[r2SCAN] CrLiS2 [P-3m1, no. 164]: shear modulus = 45 GPa, Young's modulus = 110 GPa
[r2SCAN] PdTc3 [P63/mmc, no. 194]: shear modulus = 158 GPa, Young's modulus = 398 GPa